First-principles data

We ran PET-OMat-S (machine-learned potential) on Cr₅V₃ in Im-3m, No. 229 and found that its lowest optical phonon at the zone centre (negative if imaginary) is 195.6 cm⁻¹.